(0 0 1)-oriented MgZrRh surface (Pnma), 16.3 Å thick
functional: GGA-PBEsol
surface energy: 2.00 J m-2

(1 0 0)-oriented Ba2SeTe surface (Pmmn), 11.9 Å thick
functional: r²SCAN
surface energy: 0.62 J m-2

(1 1 0)-oriented nickel monoboride surface (I4_1/amd), 6.2 Å thick
functional: TM
remark: doubtful: it includes the strain energy of another functional's geometry
surface energy: 2.13 J m-2

ZrNb2N (P4/nmm), (100) surface, 8.2 Å film
functional: r²SCAN
surface energy: 2.42 J m-2